According to r2SCAN+rVV10, Zr2(CN2)N2 (space group P-3m1) has a shear modulus of 27 GPa and a Young's modulus of 76 GPa.

According to r2SCAN+rVV10, GdTh2Sb3 (gadolinium thorium antimonide) (space group P6_3/mmc) has a shear modulus of 36 GPa and a Young's modulus of 94 GPa.

At the r²SCAN level, elpasolite caesium sodium bismuth chloride shows a shear modulus of 12 GPa and a Young's modulus of 29 GPa.

At the r²SCAN level, MgNi2Ga2Bi (space group P-3m1) shows a shear modulus of 17 GPa and a Young's modulus of 46 GPa.

At the r²SCAN level, CrIr2Zn intermetallic (space group P6_3/mmc) shows a shear modulus of 109 GPa and a Young's modulus of 281 GPa.

According to GGA-PBE, Mg2Cu (space group Fddd) has a shear modulus of 30 GPa and a Young's modulus of 76 GPa.

According to GGA-PBE, NiB (space group Pnma) has a shear modulus of 111 GPa and a Young's modulus of 290 GPa.

According to r²SCAN, barium hexafluoroplumbate(IV) (space group R-3m) has a shear modulus of 22 GPa and a Young's modulus of 57 GPa.